Simulation summary

Task: estimate the PBEsol+D3(BJ) result for a (010)-oriented surface of PbBrI (Pnma) (film thickness 11.2 Å).
Answer: calculated minimum direct band gap 2.530 eV